Formula	System	Functional	Remark	Distance from the attacked Sn to the leaving O [Å]	Distance from the attacked Sn to the molecule's N [Å]	Distance from the molecule's N to the transferred H [Å]	Distance from the leaving O to the transferred H [Å]
glassy SnO2	reaction Sn-O + NH3 → Sn-NH2 + H-O of one molecule with one Sn-O bond, once reacted, at one 2.04-Å bond, selected as giving a low product energy, whose attacked Sn carries 6 O and whose leaving O carries 2 Sn set at 141° to the bond	r2SCAN+rVV10	a learned potential made the glass; other bonds change too	4.02	2.16	2.75	1.01